Calculations on an N dangling bond (backed by two Si and one Ga) with added H near the interface of Si3N4 on the polar faces of Al0.25Ga0.75N (1.3 Å into the amorphous Si3N4 from interface 1, the metal face, (0001), of Al0.25Ga0.75N against Si3N4) with r²SCAN (remark: one site in one model; a lower structure may be missing; the defect moves or rebonds away from this site; not checked against measurements) yield an E$_{bind}$(H) referenced to H interstitial 5.7 Å deep in a-Si$_3$N$_4$, E$_F$ = E$_C$ of Al$_{0.25}$Ga$_{0.75}$N, positive for binding of -0.72 eV.